Simulation summary

- a-Si₃N₄ slab terminated by NH₂ (4.3 nm⁻²) and NH (4.3 nm⁻²), MoCl5 adsorbed on a full inhibitor layer of trichloro(propyl)silane (bound by Si(nPr)Cl3 + H* → SiC3H7Cl2* + HCl; 2.6 per nm²), less one molecule per cell,, 1.16 nm² cell: optB88-vdW//r²SCAN+rVV10 (remark: not checked against measurements; one patch of a glass that a learned potential made; the slab has a lower form) molecular adsorption energy, E(surface + molecule) − E(surface) − E(molecule) -0.82 eV